First-principles data

InGaPSb [Cm], (010) surface, 8.5 Å film by r2SCAN → surface energy σ 0.51 J/m²
BaPdGe [P213], (001) surface, 10.1 Å film by HSE06 (remark: doubtful: it includes the strain energy of another functional's geometry) → surface energy σ 0.88 J/m²
MgZn4Se5 [I-4], (100) surface, 9.0 Å film by BEEF-vdW (remark: doubtful: it includes the strain energy of another functional's geometry) → surface energy σ 0.69 J/m²
AuCuSn2 [P-3m1], (10-10) surface, 7.3 Å film by r2SCAN → surface energy σ 0.75 J/m²
TaRh2 [Cmmm], (010) surface, 6.0 Å film by LDA (remark: doubtful: it includes the strain energy of another functional's geometry) → surface energy σ 3.13 J/m²
NiPt5GeSi2 [Amm2], (010) surface, film 11.5 angstroms in thickness by HISS (remark: doubtful: it includes the strain energy of another functional's geometry) → surface energy σ 1.76 J/m²
Ni4Pd [I4/m], (110) surface, film 12.0 angstroms in thickness by PBEsol → surface energy σ 2.67 J/m²
PtNa2Te2 [Cmc21], (010) surface, film 11.4 angstroms in thickness by PBEsol → surface energy σ 0.39 J/m²
CuAg3La4 [P4/mmm], (110) surface, film 5.2 angstroms in thickness by HSE03 (remark: doubtful: it includes the strain energy of another functional's geometry) → surface energy σ 0.78 J/m²
HfBe2 [P6/mmm], (11-20) surface, film 5.7 angstroms in thickness by r2SCAN → surface energy σ 2.68 J/m²
Ru2CoNiAl4 [I4/mmm], (100) surface, 6.2 Å film by SevenNet-l3i5 (machine-learned potential) → surface energy σ 1.95 J/m²
NiScP [Pnma], (001) surface, film 10.5 angstroms in thickness by r2SCAN → surface energy σ 2.06 J/m²
rock-salt gallium phosphide, (001) surface, film 7.6 angstroms in thickness by PBEsol+D3(BJ) (remark: doubtful: it includes the strain energy of another functional's geometry) → surface energy σ 1.00 J/m²; vs experimental value: GaP (zinc-blende, F-43m): surface energy = 1.9 J/m² ((110) face)
Pd2AuBi [Fm-3m], (110) surface, 7.0 Å film by r²SCAN+SOC → surface energy σ 0.76 J/m²
HgBa2PSb [P21/m], (100) surface, film 7.6 angstroms in thickness by HSE06 → surface energy σ 0.29 J/m²
TiPtCuAl [F-43m], (110) surface, 10.8 Å film by r²SCAN+SOC → surface energy σ 1.83 J/m²
InNa5O4 [Pmmn], (010) surface, film 11.4 angstroms in thickness by PBEsol+D3(BJ) (remark: doubtful: it includes the strain energy of another functional's geometry) → surface energy σ 1.09 J/m²
MnNaSi2O6 clinopyroxene, (001) surface, film 10.4 angstroms in thickness by r2SCAN → surface energy σ 1.34 J/m²
ordered In0.5Ga1.5NSb [Cm], (010) surface, film 9.5 angstroms in thickness by PBEsol → surface energy σ 0.34 J/m²
L12 Ni3Ge [Pm-3m], (311) surface, 6.4 Å film by PBEsol → surface energy σ 2.36 J/m²
W3TaSi8 [C2/m], (001) surface, film 11.9 angstroms in thickness by PBEsol → surface energy σ 2.63 J/m²
Cs2Sb [Pnma], (110) surface, film 8.8 angstroms in thickness by PBEsol → surface energy σ 0.25 J/m²
ZnMoN2 [P63/mmc], (11-20) surface, 5.8 Å film by r2SCAN → surface energy σ 2.66 J/m²
SnZr2 [P63/mmc], (11-20) surface, film 10.0 angstroms in thickness by PBEsol → surface energy σ 1.50 J/m²
Al2GaAs3 [P3m1], (11-20) surface, film 6.0 angstroms in thickness by PBEsol+D3 (remark: doubtful: it includes the strain energy of another functional's geometry) → surface energy σ 1.01 J/m²
Cu8Si [I4/mmm], (100) surface, 7.5 Å film by r2SCAN → surface energy σ 1.70 J/m²
YCrO4 [I41/amd], (110) surface, 7.5 Å film by PBEsol → surface energy σ 0.74 J/m²
CuMgBa [P4/nmm], (100) surface, film 4.3 angstroms in thickness by PET-MAD-S 1.6 (machine-learned potential) → surface energy σ 0.57 J/m²
In4SbTe3 [I4/mmm], (100) surface, film 6.1 angstroms in thickness by r2SCAN → surface energy σ 0.17 J/m²
B4CO4 [I-4], (110) surface, 16.1 Å film by r2SCAN → surface energy σ 1.22 J/m²
Rh5V [Cmmm], (010) surface, film 16.9 angstroms in thickness by r²SCAN+SOC (remark: doubtful: it includes the strain energy of another functional's geometry) → surface energy σ 2.33 J/m²
AuNb [Cmme], (100) surface, film 5.4 angstroms in thickness by PBEsol → surface energy σ 2.01 J/m²